When TlTi5O4Te2 (No. 123) is calculated with r2SCAN, the shear modulus μ is 24 GPa and the Young's modulus E is 66 GPa.

When FeNi2Ir2 (R-3m) is calculated with r2SCAN, the shear modulus μ is 103 GPa and the Young's modulus E is 274 GPa.

When Cd2ZnPSCl (No. 9) is calculated with r2SCAN, the shear modulus μ is 14 GPa and the Young's modulus E is 37 GPa.

We ran r2SCAN on MgVRuIr (No. 216) and found that its shear modulus μ is 119 GPa and its Young's modulus E is 304 GPa.

When Au2InAl2Sn (No. 129) is calculated with r2SCAN, the shear modulus μ is 30 GPa and the Young's modulus E is 81 GPa.

We ran r2SCAN on Ti4Al2Te (P4/nmm) and found that its shear modulus μ is 53 GPa and its Young's modulus E is 137 GPa.

We ran r2SCAN on MnFe3Al4 (No. 123) and found that its shear modulus μ is 72 GPa and its Young's modulus E is 182 GPa.

We ran r2SCAN+rVV10 on SrAlSiN3 (Cc) and found that its shear modulus μ is 102 GPa and its Young's modulus E is 256 GPa.

When Ho2CoGe6 (No. 64) is calculated with r2SCAN, the shear modulus μ is 69 GPa and the Young's modulus E is 170 GPa.

We ran r2SCAN on PdSn2 (No. 127) and found that its shear modulus μ is 29 GPa and its Young's modulus E is 80 GPa.

When La2WO6 (Ccce) is calculated with r2SCAN, the shear modulus μ is 48 GPa and the Young's modulus E is 124 GPa.

When BiBTeO5 (No. 2) is calculated with r2SCAN, the shear modulus μ is 23 GPa and the Young's modulus E is 58 GPa.

We ran r2SCAN on Ti3TaC4 (No. 221) and found that its shear modulus μ is 217 GPa and its Young's modulus E is 520 GPa.

When ZrGa2Ge (No. 119) is calculated with r2SCAN, the shear modulus μ is 67 GPa and the Young's modulus E is 167 GPa.

We ran r2SCAN on Sr7LaIr4Nb4O24 (No. 1) and found that its shear modulus μ is 65 GPa and its Young's modulus E is 175 GPa.

When BaZn3S4 (No. 152) is calculated with r2SCAN+rVV10, the shear modulus μ is 31 GPa and the Young's modulus E is 80 GPa.